First-principles data

Formula, Space group, System, Method, Remark, Result
amorphous In-Ga-Zn oxide (In:Ga:Zn = 1:3:6), -, "Zn atom (bonded to 4 O; 3.84 Å from the defect) at an O vacancy holding two H (charge +2; as one H on metal and a hydroxyl; the missing O was bonded to 3 In and 1 Zn; nearest metals In at 2.2 Å, In at 2.4 Å, Zn at 2.5 Å, In at 3.1 Å and In at 3.2 Å)", r²SCAN, such values missed their lab check; a learned potential made the glass, ⁶⁷Zn quadrupole coupling constant (C_Q) 20.5 MHz; electric field gradient asymmetry parameter 0.76
ordered Mg0.5Zn0.5Se, P-4m2, "Sc_Mg defect, an ordered alloy", HSE, -, "nearest-neighbour Sc–Se distance, charge state +1 2.56 Å; magnitude of the Sc displacement from its lattice site for defect charge +1 0.01 Å"
"Si3N4 (amorphous, surface NH2: 4.3 nm⁻², surface NH: 4.3 nm⁻²)", -, "band of the symmetric N-H stretch of weakly hydrogen-bonded NH2 bonded to Si (mixed with the symmetric N-H stretch of weakly hydrogen-bonded NH2 bonded to Hf and Si; one mode per cell) at the reacting site after the step N-H* + HfCl4 → N-HfCl3* + HCl, 1.2 nm² cell", rev-vdW-DF2, "not checked against measurements; one small patch, and a learned potential made the glass; the product may have lower forms", absolute IR intensity A per cell (E-field perpendicular to the surface) 5.9 km/mol
In adatom on Ag(111), -, -, transition-state theory on r2SCAN+rVV10, "this method missed its lab check on barriers; only a scale, as the barrier is under 3 kT", per-path rate constant for hopping in the lowest-barrier direction at 25 °C 2.1e+11 s⁻¹; per-path rate constant for hopping in the lowest-barrier direction at 100 °C 2.7e+11 s⁻¹; per-path rate constant for hopping in the lowest-barrier direction at 250 °C 3.7e+11 s⁻¹; per-path rate constant for hopping in the lowest-barrier direction at 400 °C 4.4e+11 s⁻¹
ferroelectric orthorhombic HfO2, -, "Ti_Hf–H_i, charge +2, spin 1/2, about C1 symmetry, nucleus: O with 1 Ti at 2.07 Å, 2 Hf at 2.16 to 2.31 Å and 1 O at 2.23 Å, with the most spin", HSE, the electron may be partly the host's own, integrated p spin density inside the atomic PAW sphere 0.448 electrons
gaseous Mo(acac)3, -, name: tris(acetylacetonato)molybdenum, binary-encounter-Bethe (BEB) theory on Hartree-Fock orbitals with an ωB97M-V threshold, not checked against measurements, peak value of the total electron ionisation cross-section Q_ion 46.8 Å²; position of the maximum in the electron ionisation cross-section 82 eV
amorphous In-Ga-O with In:Ga = 1:5, -, "Ga atom (neighbours O at 1.84, 1.85, 1.90 and 1.91 Å; nearest metal Ga at 3.07 Å; 3.9 Å from the defect) at an O vacancy holding one H (charge 0; as H on metal; the missing O was bonded to 1 In and 2 Ga; nearest metals Ga at 1.8 Å, Ga at 2.2 Å, In at 2.2 Å, Ga at 2.9 Å and Ga at 3.3 Å)", HSE06 on r2SCAN geometries, not checked against measurements; a learned potential made the glass; it may ionize in a larger cell; this method's Ga and In couplings were 30 to 70% too small in two measured radicals; the isotropic part lacks core polarization; this form is never the stable one in HSE06, isotropic hyperfine parameter for ⁶⁹Ga 128 MHz; smallest-magnitude ⁶⁹Ga A-tensor principal value 117 MHz; principal value of A(⁶⁹Ga) with the second-largest magnitude 119 MHz; largest-magnitude ⁶⁹Ga A-tensor principal component 147 MHz
bare Rh(111), -, "band of the antisymmetric Rh-N stretch of NH bonded to N and two Rh (one mode per cell) at the reacting site after the step N2H4 → NHNH2* + H* (N2H4 dissociates at a bond to H), 1.0 nm² cell", GGA-PBEsol, not checked against measurements; the product may have lower forms, absolute IR intensity A per cell (E-field perpendicular to the surface) 0.0 km/mol
AsGa, -, "Sn_Ga–V_Ga, charge -1, spin 1/2, about C1 symmetry, nucleus: As with 3 Ga at 2.42 to 2.45 Å, 3.65 Å from the atom with the most spin", HSE, probably depends on the cell's size; sensitive to the k-mesh; the isotropic part lacks core polarization; in a test radical the isotropic part was over 25% off the all-electron value, "⁷⁵As hyperfine principal component A1 (ordered by increasing magnitude) 97.9 MHz; principal HFCC A(⁷⁵As), intermediate in magnitude 99.7 MHz; largest-magnitude principal value of the ⁷⁵As hyperfine tensor 152 MHz"
aqueous-phase conversion of [Mn(H2O)6]³⁺ to [Mn(H2PO4)(OH)(H2O)4]⁺ by uptake of HPO4²⁻ and loss of H2O, -, "ligand, in any protonation state: phosphate", ωB97M-V/SMD//B3LYP-D4 with no outer waters, this method missed its lab check; the method's mean absolute error on like measurements is 9.3 log units, log10 of the association constant at 25 °C 34.0; standard-state reaction Gibbs free energy (25 °C) -194.2 kJ mol⁻¹
"fluorinated α-Al2O3(1-102) (terminal F 8.2 per nm², bridging F 8.2 per nm²)", -, "surface F atom (bonded to Al, and to Hf of the adsorbate; 0.1 Å below the adsorbate-free surface's top heavy atom; F-Al 1.73 Å, F-adsorbate Hf 2.19 Å) beside reacted HfCl4 (split into Cl3Hf (on F) and Cl (on Al)), coverage 0.82 per nm²", r2SCAN ΔSCF on r2SCAN+rVV10 geometries, "its lab check passed, but had no case like this; the surface is metastable, as it has a lower form; other products may be lower", "F 1s binding energy (referenced to the vacuum level of the adsorbate-free surface, calibrated to one measured line) 695.30 eV"
reaction [TiO(H3SiO4)2(H2O)3](aq) ⇌ [Ti(H3SiO4)2(OH)3(H2O)]⁻(aq) + H⁺(aq), -, "ligand, in any protonation state: silicate", LC-ωPBE-D3(BJ)/SMD//B3LYP-D4 with no outer waters and a literature proton hydration energy, the same calculation in ωB97M-V/SMD missed its lab check; the method's mean absolute error on like measurements is 4.1 log units, acid dissociation exponent at 25 °C 7.7
"loss of one H atom from adsorbed C2H6 to the W(110) surface, leaving C2H5* and H*", -, -, rev-vdW-DF2, not checked against measurements, "reaction energy relative to isolated adsorbed species, without coadsorbate interactions -0.80 eV"
"GaMe3 adsorbed on Pt(111), with a quarter layer of O in fcc hollows (2×2)", -, "coverage 0.94 per nm², reacted: split into GaCH3 (on O and Pt), CH3 (on O) and CH3 (on Pt), 2 Ga-C bonds opened", r2SCAN+rVV10, not checked against measurements; other products may be lower, reactive adsorption energy E_ads vs. gas-phase adsorbate (more negative = stronger binding) -3.84 eV
"amorphous mixed oxide of indium, gallium and zinc in the atomic proportions 3:2:1", -, "O atom (neighbours Ga at 1.97 Å (which has 4 O), Zn at 1.99 Å (4 O), In at 2.18 Å (5 O), In at 2.22 Å (6 O); 2.63 Å from the defect) at an O vacancy holding one H (charge +1; as H on metal; the missing O was bonded to 1 In, 1 Ga and 1 Zn; nearest metals Ga at 1.7 Å, In at 2.0 Å, Zn at 3.2 Å, Ga at 3.2 Å and In at 3.7 Å)", LAK on r2SCAN geometries, such values missed their lab check; a learned potential made the glass; includes a lasting rearrangement of the glass, ¹⁷O quadrupolar coupling constant C_Q 1.82 MHz; electric field gradient asymmetry parameter 0.61
TiBr4* → TiBr3* + Br* on Si-terminated C54-TiSi2(111) with preadsorbed CH3 at 8.8 nm⁻², -, 1.36 nm² cell, RPBE//rev-vdW-DF2, "the surface itself rearranges; the layer rearranges into a higher form than its reference, and a lower one may exist; may include a further rebuilding of the surface; the reactant is unbound in this method, so this means little", barrier height from the adsorbed reactant to the transition state 2.38 eV